Simulation summary

Compound  Symmetry  Method  Remark  Result
Hf2MoFe  Fm-3m  MACE-MPA-0 (machine-learned potential)  -  E_form -0.1 eV/atom
Ta2V3  Fmmm  DFT-PBEsol  -  min. optical phonon freq. at Γ (imag. as negative) 57.06 cm⁻¹
Ti5NbC3  P31m  PET-OMAD-S (machine-learned potential)  without LO-TO splitting  maximum zone-center phonon frequency (no LO-TO splitting) 672 cm⁻¹
ZnHgSTe  Pmm2  Hartree-Fock+SOC  -  mean atomic volume 29 A^3/atom